Cu2PSe4 (101) surface (I-42m), 4.8 Å slab by HSE06 => work function 5.85 eV
Ca2Ir3Si (R-3m), Ni replacing Si, 1 in every 4 substituted by r2SCAN => lattice parameter a 5.458 Å, lattice constant c 11.96 Å, mean dopant-site bond length (CN = 6) 2.597 Å, relative change in volume per atom -0.309 %
AgLaSSrTe2 (Cmcm) by HSE06 => ΔE_f -1.59 eV/atom
Ag5Pt7 (P2/m) by PBEsol => cell volume per atom 15.5 Å³ per atom
Sr2SnO4 (distrontium stannate) (Cmce), (110) face, 5.2 Å slab by rigid-ion Morse (force field) => specific surface energy 1.34 J m⁻²
Fe6V7 (R-3m) by r2SCAN (remark: doubtful; without LO-TO splitting) => highest Γ-point phonon frequency 419 cm⁻¹
Co3Fe4In4IrTi4 (P-43m) by SevenNet-0 (machine-learned potential) => cell volume per atom 14.4 Å³ per atom
Sr8AuP5 (I-4), neutral Sr vacancy (site 1 of 2), 28-atom cell, from the pure elements by optB88-vdW (remark: doubtful: it includes the strain energy of another functional's geometry) => formation energy 3.98 eV
BiMg8 (I4/mmm) by HSEsol+SOC => density of states N(E) averaged over approximately E_F ± 0.2 eV 0.358 states/eV per atom
KHO (P21/c) by MACE-MPA-0+D3(BJ) (machine-learned potential) => ΔE_f -1.56 eV/atom [expt.: KHO (P21/m): formation enthalpy -424.8 kJ/mol (298 K)]
CdPb2S3 (Imm2), P replacing S (4-fold site), 1 in every 15 substituted by HSE06 => calculated max. energy gap near E_F 0.962 eV, calculated E_gap (HOMO-LUMO) 0.000 eV
CoNi3Sc4 (P4/mmm) by WC => calculated energy gap 0.00 eV
CrAl7 (Fm-3m), neutral Cr-on-Al antisite (next to 12 Al), 32-atom cell, Al-rich by PBEsol => formation energy -0.57 eV
BCoLaN (100) surface (P4/nmm), 5.5 Å slab by HSE06 (remark: doubtful: it includes the strain energy of another functional's geometry) => specific surface energy 2.00 J m⁻²
Mg4IrPtIn2 (P-6m2), (11-20) surface, 6.9 Å film by HSE06 => calculated energy gap 0.00 eV
scheelite-type zirconium(IV) silicate, Ag replacing Si, 1 in every 4 substituted by r²SCAN+rVV10 => M_tot per cell 1 μ_B, largest atomic spin magnetic moment 0.291 μ_B